crystal; symmetry; theory; remark; theoretical minimum vertical gap between the valence and conduction bands [eV]
KErMo2O8; Pbcn; DFT (r2SCAN); 4f levels left out; 3.91